DFT results

Crystal  System  Method  Remark  ΔE vs. wurtzite (B4) [meV per formula unit]
layered hexagonal (held flat) Al0.67Sc0.33N with Ti on 2.08% of the cation sites and C on 2.08% of the anion sites  stress-free, one quasi-random Al31Sc16TiCN47 cell  DFT-PBEsol  not checked against measurements  36.3
layer-ordered Y-substituted AlN (layered hexagonal, no buckling allowed, 8.33 cation% Y in total, all in alternate basal planes)  stress-free, Al44Y4N48 cell  DFT-r2SCAN  not checked against measurements  263.2
Al0.83Sc0.17N with 4.17% cation-site Gd doping in the layered-hexagonal (h-BN-type) phase, layers held planar  stress-free, one quasi-random Al38Sc8Gd2N48 cell  r²SCAN+rVV10  not checked against measurements  173.1
Mg+V co-substituted rocksalt AlN (cation-site fractions: 33.3% Mg, 16.7% V)  stress-free, one quasi-random Al24Mg16V8N48 cell  HSE06 on r²SCAN+rVV10 geometries  the same calculation in r2SCAN+rVV10 missed its lab check  75.6
layered hexagonal phase of Al0.67Sc0.33N with silicon on 6.25% of the cation sites and a compensating cation-vacancy concentration of 2.08% of those sites, constrained to stay flat  stress-free, one quasi-random Al28Sc16Si3N48 cell  r²SCAN+rVV10  not checked against measurements  109.7
halite-type AlN with indium replacing 8.33% of the host cations  stress-free, one quasi-random Al44In4N48 cell  DFT (LDA)  the same calculation in r2SCAN+rVV10 missed its lab check  288.7
layered hexagonal (held flat) Al0.75Sc0.25N with Y on 2.08% of the cation sites  stress-free, one quasi-random Al35Sc12YN48 cell  DFT-r2SCAN  not checked against measurements  128.3
rock salt AlN with Sc on 50% of the cation sites  stress-free, one quasi-random Al24Sc24N48 cell  HSE06 on r²SCAN+rVV10 geometries  the same calculation in r2SCAN+rVV10 missed its lab check  26.3
Fm3̄m AlN with oxygen on 12.5% of its anion sites and charge-compensating vacancies on 4.17% of its cation sites  stress-free, Al46N42O6 cell  DFT-r2SCAN  the same calculation in r2SCAN+rVV10 missed its lab check  300.4
layered hexagonal (held flat) ZnO with Ca on 25% of the cation sites  stress-free, one quasi-random Zn36Ca12O48 cell  r²SCAN+rVV10  not checked against measurements  70.9
AlN with 4.17% cation-site Gd doping in the layered-hexagonal (h-BN-type) phase, layers held planar  stress-free, one quasi-random Al46Gd2N48 cell  DFT-r2SCAN  not checked against measurements  243.3
layered hexagonal AlN constrained to remain unbuckled with Sc/(total cations) = 41.7% and the dopants filling entire cation rows along the c direction  stress-free, Al28Sc20N48 cell  r²SCAN+rVV10  not checked against measurements  73.7
vacancy-compensated Ca-substituted B1-GaN (dopant cation fraction 12.5%, 4.17% of N sites empty)  stress-free, one quasi-random Ga42Ca6N46 cell  r²SCAN+rVV10  this method missed its lab check  541.8
Ca+Ta co-substituted rocksalt AlN (cation-site fractions: 8.33% Ca, 4.17% Ta)  stress-free, one quasi-random Al42Ca4Ta2N48 cell  DFT-r2SCAN  the same calculation in r2SCAN+rVV10 missed its lab check  359.5
layered hexagonal (held flat) AlN with Sb on 16.7% of the cation sites  stress-free, one quasi-random Al40Sb8N48 cell  DFT-r2SCAN  not checked against measurements  283.4
Ca+Si co-substituted rocksalt AlN (cation-site fractions: 16.7% Ca, 16.7% Si)  stress-free, one quasi-random Al32Ca8Si8N48 cell  r²SCAN+rVV10  this method missed its lab check  416.8
B3-type Ga0.75Sc0.25N with Gd at 16.7% cation-site occupancy  stress-free, one quasi-random Ga28Sc12Gd8N48 cell  DFT-r2SCAN  not checked against measurements  72.3
AlN with 4.17% cation-site Sc doping in the layered-hexagonal (h-BN-type) phase, layers held planar  stress-free, one quasi-random Al46Sc2N48 cell  DFT-r2SCAN  not checked against measurements  206.2
halite-type ZnO with cadmium replacing 41.7% of the host cations  stress-free, one quasi-random Zn28Cd20O48 cell  DFT (LDA)  the same calculation in r2SCAN+rVV10 missed its lab check  122.1
GaN, layered hexagonal, buckling suppressed by constraint, cation-site dopants Zn (4.17%) and Hf (4.17%)  stress-free, one quasi-random Ga44Zn2Hf2N48 cell  HSE06 on r²SCAN+rVV10 geometries  not checked against measurements  429.3
layered hexagonal (held flat) AlN with Y on 33.3% of the cation sites  stress-free, one quasi-random Al32Y16N48 cell  HSE06 on r²SCAN+rVV10 geometries  not checked against measurements  199.8
zinc blende Al0.67Sc0.33N with Be on 18.8% of the cation sites and compensating vacancies on 6.25% of the N sites  stress-free, one quasi-random Al23Sc16Be9N45 cell  DFT-PBEsol  not checked against measurements  103.0
rock-salt phase of AlN containing 8.33 at.% Mg (cation basis) and 8.33 at.% O (anion basis)  stress-free, one quasi-random Al44Mg4N44O4 cell  r²SCAN+rVV10  this method missed its lab check  250.1
Si-substituted GaN in the zinc blende structure, 18.8% of cation sites, charge-balanced by empty cation sites (6.25% of cation sites)  stress-free, one quasi-random Ga36Si9N48 cell  DFT-PBEsol  not checked against measurements  30.6
Zn+Si co-substituted rocksalt GaN (cation-site fractions: 16.7% Zn, 16.7% Si)  stress-free, one quasi-random Ga32Zn8Si8N48 cell  DFT-r2SCAN  the same calculation in r2SCAN+rVV10 missed its lab check  872.7
B3-type ZnO with Mg at 25% cation-site occupancy  stress-free, one quasi-random Zn36Mg12O48 cell  DFT-r2SCAN  not checked against measurements  25.3
layered hexagonal ZnO constrained to remain unbuckled with Mg/(total cations) = 25% and the dopants filling entire cation rows along the c direction  stress-free, Zn36Mg12O48 cell  DFT (LDA)  not checked against measurements  71.2
layered hexagonal (held flat) AlN with Ca on 25% of the cation sites and Zr on 25% of the cation sites  stress-free, one quasi-random Al24Ca12Zr12N48 cell  HSE06 on r²SCAN+rVV10 geometries  not checked against measurements  107.4
zinc blende ZnO with Sr on 25% of the cation sites  stress-free, one quasi-random Zn36Sr12O48 cell  DFT-PBEsol  not checked against measurements  43.7
zincblende Al0.67Sc0.33N with 2.08% of the cations replaced by Be and 2.08% of the anions by O  stress-free, one quasi-random Al31Sc16BeN47O cell  r²SCAN+rVV10  not checked against measurements  104.9
GaN with 16.7% cation-site B doping in the layered-hexagonal (h-BN-type) phase, layers held planar  stress-free, one quasi-random Ga40B8N48 cell  HSE06 on r²SCAN+rVV10 geometries  not checked against measurements  386.5
halite-type AlN with scandium replacing 33.3% of the host cations  stress-free, one quasi-random Al32Sc16N48 cell  DFT-PBEsol  the same calculation in r2SCAN+rVV10 missed its lab check  26.4